According to HISS, N-decorated O vacancy near the interface of amorphous Al2O3 on amorphous InGaZnO4 (6.4 Å into the a-InGaZnO4 from interface 1) (remark: one site in one model; shallow levels aren't counted; the passivant doesn't stay bonded at the defect; the defect moves or rebonds away from this site; includes a wider rearrangement of the stack; a more oxidized form may be more stable; its depth differs with its charge) has a stable charge with the Fermi level at the VBM of amorphous InGaZnO4 of 5 e.

According to HISS, an O vacancy with added S near the interface of amorphous SiO2 on amorphous InGaZnO4 (5.6 Å into the amorphous SiO2 from interface 1) (remark: one site in one model; shallow levels aren't counted; includes a wider rearrangement of the stack) has a stable charge with the Fermi level at the VBM of amorphous InGaZnO4 of 2 e and a stable charge with the Fermi level at the CBM of amorphous InGaZnO4 of 0.00 e.

At the TASK level, interstitial oxygen near the interface between amorphous HfO2 and the underlying amorphous InGaZnO4 (6.1 Å into the amorphous InGaZnO4 from interface 1, bonded to 1 In + 1 O + 1 Zn at charge 0, bonded to 3 Ga + 1 In at charge -2) (remark: one site in one model; shallow levels aren't counted) shows a stable charge with the Fermi level at the VBM of amorphous InGaZnO4 of 0.00 e and a stable charge with the Fermi level at the CBM of amorphous InGaZnO4 of -2 e.